- VCo3 [Pm-3m]: r²SCAN electronic DOS in a window of about ±0.4 eV centered on the Fermi energy 0.804 states/eV per atom
- ordered CuIn0.75Al0.25O2 [C2/m], neutral vacant copper site (2-fold site), 32-atom supercell, elemental reference states: r2SCAN+D4 (remark: doubtful: it includes the strain energy of another functional's geometry) E_f 1.34 eV
- WNb3 [R-3m]: PBEsol electronic DOS in a window of about ±0.4 eV centered on the Fermi energy 1.118 states/eV per atom
- SnSi4C [P3m1]: HSE06 calculated largest spacing between adjacent energy levels near the Fermi level 0.542 eV, calculated E_gap (HOMO-LUMO) 0.542 eV